First-principles data

When Mg at the Al Σ11 (113) symmetric tilt GB with [1-10] tilt axis (fcc) (solute coverage of one atom per 0.93 nm²) is calculated with r2SCAN (remark: not checked against measurements), the FS segregation energy with the solute in its most stable site on either fracture surface, substitutional site in bulk Al as zero (negative = bound) is -0.37 eV.
When scandium at the coincidence-lattice interface of aluminum (111) with the titanium-terminated (111) face of TiN (solute coverage 1 atom per 0.90 nm², 13:12 coincidence cell, 16.1° rotation, TiN strained -1.7% and -1.7%) is calculated with r2SCAN (remark: not checked against measurements; an idealized interface, with no sites tried inside the TiN; the fracture surfaces are metastable; the conductor would break within itself first), the free-surface segregation energy, solute on the TiN fracture surface, referenced to a substitutional site in bulk aluminum (negative if bound) is 0.97 eV.